First-principles data

compound	system	functional	remark	dissociation energy at 0 K [eV]
gas-phase dissociation CrCp(CO)(NO)⁻ → Cr(CO)(NO)⁻ + Cp	-	ωB97M-V//ωB97X-D3(BJ)	not checked against measurements; spin-contaminated; a ground state's spin is unsure	3.70
gas-phase dissociation Zr(vinyl)(NMe2)3⁺ (rearranged) → Zr(NMe2)3⁺ + C2H3	-	ωB97M-V//ωB97X-D3(BJ)	not checked against measurements	1.82
gas-phase dissociation GaMe2(SMe)⁺ → GaMe2 + SMe⁺ (rearranged)	-	ωB97M-V//ωB97X-D3(BJ)	not checked against measurements	3.06
gas-phase dissociation Ti(CH2tBu)Cl3⁺ → TiCl3⁺ + CH2tBu	-	ωB97M-V//ωB97X-D3(BJ)	not checked against measurements; the ion is at best metastable	2.10
gas-phase dissociation MnCp(CO)2(PF3)⁺ → MnCp(CO)2 + PF3⁺	-	ωB97M-V//ωB97X-D3(BJ)	not checked against measurements; the double hybrid and the other functionals disagree; a ground state's spin is unsure	5.81
gas-phase dissociation FeCpMe(CO)2⁺ → FeMe(CO)2 + Cp⁺	-	ωB97M-V//ωB97X-D3(BJ)	not checked against measurements; the double hybrid and the other functionals disagree; a ground state's spin is unsure	4.53
gas-phase dissociation YCl2(NHtBu)⁺ (rearranged) → YCl(NHtBu)⁺ (rearranged) + Cl	-	ωB97M-V//ωB97X-D3(BJ)	not checked against measurements	2.92
the gas-phase dissociation La(OH)(OEt)2⁻ → La(OH)(OEt) + OEt⁻	-	ωB97M-V//ωB97X-D3(BJ)	not checked against measurements	3.40
gas-phase dissociation MoCl3(NCMe)⁻ (rearranged) → MoCl2(NCMe) + Cl⁻	NCMe: acetonitrile	ωB97M-V//ωB97X-D3(BJ)	not checked against measurements; the ion may have a lower form	2.03
gas-phase dissociation Ru(CO)(tBu-dad)⁻ → Ru(tBu-dad)⁻ + CO	tBu-dad: 1,4-di-tert-butyl-1,4-diazabutadiene	ωB97M-V//ωB97X-D3(BJ)	not checked against measurements; far from the other functionals	2.46
gas-phase dissociation NbCl5(py)⁻ → NbCl4(py)⁻ + Cl	py: pyridine	ωB97M-V//ωB97X-D3(BJ)	not checked against measurements	3.55
the gas-phase dissociation TeMePh⁺ → TePh + CH3⁺	-	ωB97M-V//ωB97X-D3(BJ)	not checked against measurements	4.41
gas-phase dissociation Ti(vinyl)(NMe2)3⁻ → Ti(vinyl)(NMe2)2 + NMe2⁻	-	ωB97M-V//ωB97X-D3(BJ)	not checked against measurements	3.45
gas-phase dissociation GeMe3(NiPr2)⁺ → GeMe3 + NiPr2⁺ (rearranged)	-	ωB97M-V//ωB97X-D3(BJ)	not checked against measurements	0.77
the gas-phase dissociation Ge(MeCp)2⁺ (rearranged) → Ge(MeCp) + MeCp⁺	-	ωB97M-V//ωB97X-D3(BJ)	not checked against measurements; a ground state's spin is unsure	3.85
gas-phase dissociation RuH(iPr-amd)(CO)2⁻ → Ru(iPr-amd)(CO)2 + H⁻	iPr-amd: N,N'-diisopropylacetamidinato	ωB97M-V//ωB97X-D3(BJ)	not checked against measurements	2.82